Formula  Space group  Case  Method  Remark  Result
tetragonal MoSi2  I4/mmm, #139  F interstitial defect  r²SCAN  -  defect relaxation volume (225-site supercell) 17.3 Å³; d_min(defect–Si) 1.57 Å; Bader charge of the F defect atom -0.98 e
wurtzite GaN  P6_3mc, #186  Ga self-interstitial, lowest formation energy configuration for each q  r²SCAN  not checked against measurements  relaxation volume in charge state +3 with the Fermi level at the valence band maximum 16.1 Å³; relaxation volume in charge state +3 with the Fermi level at the conduction band minimum 33.2 Å³; rate of change of the formation energy with equibiaxial tensile strain in (001), charge +3, Fermi level at the top of the valence band -394 meV/%; slope of defect formation energy vs. tensile strain, uniaxial stress along [100], charge +3, Fermi level at the valence band edge -133 meV/%
4H-SiC  -  Pt interstitial defect, lowest formation energy configuration for each q  HSE  not checked against measurements  relaxation volume in charge state +1 with the Fermi level at the valence band maximum 21.0 Å³; relaxation volume in charge state +1 with the Fermi level at the conduction band minimum 21.4 Å³; rate of change of the formation energy with equibiaxial tensile strain in (001), charge +1, Fermi level at the top of the valence band -648 meV/%; rate of change of the formation energy with uniaxial-stress tensile strain along [100], q = +1, Fermi energy at the valence band edge, lowest value over orientations -281 meV/%; max. dE_f/dε over orientations (uniaxial stress ∥ [100], tensile ε > 0, q = +1, E_F = E_VBM) -212 meV/%
fluorite-type CoSi2  Fm-3m, #225  Co vacancy paired with Co-site Ga, at the lowest point of the migration energy curve  GGA-PBEsol  not checked against measurements  defect relaxation volume 5.3 Å³